According to MACE-MPA-0 (machine-learned potential), trigonal NbSiC2 in P3m1, No. 156 has a volume of 12.6 Å³/atom.